First-principles data

At the HSE06 ΔSCF on r²SCAN+rVV10 geometries level, a V atom (in C6H18N3V; bonded to 3 N, and to O of the surface) of the adsorbed product of the step O-H* + V(NMe2)4 → O-V(NMe2)3* + HNMe2 on (101) surface of α-cristobalite SiO2 with a single-silanol density of 4.9 nm⁻² (adsorbed at a surface density of 0.61 × 10¹⁴ per cm²) (remark: its lab check passed, but had no case like this; its calibration, in a metal, may not carry over; the product may have lower forms; about the mean of a spin-split line; less sure for a transition metal in a compound) shows a BE(V 2p3/2) relative to E_vac of the surface prior to adsorption (single-line experimental calibration) of 519.78 eV.